Calculated properties

In3AlNP3 (Cm), +1.8% shear strain between [001] and [010]
functional: DFT-HSE06
calculated energy band gap: 0.18 eV

CSi4 (R-3m)
functional: DFT-HSE06
calculated energy band gap: 0.00 eV
experiment: Si0.8C0.2 (alloy, amorphous): band gap 2.0 eV (film, plasma-deposited from SiH4 and C2H4)

calcium lanthanum iron oxide Ca2LaFeO6 (Fm-3m)
functional: DFT-PBEsol
remark: not the ground state
calculated energy band gap: 0.39 eV

NbTi3Si2Ge2 (Pm)
functional: DFT-HSE06
calculated energy band gap: 0.00 eV

YScPt intermetallic (P4/nmm)
functional: rMS-RPBEl
calculated energy band gap: 0.00 eV

Zn4STe3 (R3m)
functional: B1WC
calculated energy band gap: 1.38 eV

CdIn2GeSbAs3 (Cm)
functional: DFT-HSE06
calculated energy band gap: 0.31 eV

calcium cadmium oxide Ca2CdO3 (P-3m1)
functional: QSGW
calculated energy band gap: 5.17 eV

B7NP6 (I-4m2), -2.4% uniaxial strain along [001]
functional: DFT-HSE06
calculated energy band gap: 1.19 eV

GaAlNP (P3m1)
functional: MS-B86bl
calculated energy band gap: 0.00 eV

Ta2O5 (Cmmm), +2.4% biaxial strain in the (010) plane, other dimensions held
functional: DFT-r2SCAN
calculated energy band gap: 2.47 eV
experiment: Ta2O5 (phase not stated): band gap 4.0 eV (n-type)

PtLi2In intermetallic (P4/mmm)
functional: DFT (LDA)
calculated energy band gap: 0.00 eV

V6CuNi intermetallic (Pm-3)
functional: HSE12
calculated energy band gap: 0.00 eV

zirconium vanadium iodide ZrVI6 (P-31m)
functional: revPBE0
remark: not the ground state
calculated energy band gap: 2.32 eV

tantalum titanium carbide Ta2TiC3 (Immm)
functional: PBEsol+DMFT
calculated energy band gap: 0.00 eV

TaVCo2Sb2 (P-4m2)
functional: optB86b-vdW
calculated energy band gap: 0.00 eV

MgPdF6 (Fm-3m)
functional: DFT-r2SCAN
calculated energy band gap: 1.88 eV

Th3S3H3IBr2 (Cm)
functional: HISS
calculated energy band gap: 4.66 eV

half-Heusler TiPdGe, -0.75% biaxial strain in the (110) plane
functional: vdW-DF-C09
calculated energy band gap: 0.60 eV

InAl4N2P3 (R3m), +2% biaxial strain in the (10-10) plane
functional: DFT-HSE06
calculated energy band gap: 0.30 eV

Sb4S5 (P2_1)
functional: r2SCAN+D3(BJ)
calculated energy band gap: 1.63 eV

magnesium tantalum vanadium arsenide Mg4TaVAs6 (Cm)
functional: revM11
calculated energy band gap: 5.17 eV

AuCu2Zn intermetallic (I-4m2)
functional: DFT-PBEsol
calculated energy band gap: 0.00 eV

Sn2Cd2STe2Se (Pm)
functional: DFT-HSE06
calculated energy band gap: 0.00 eV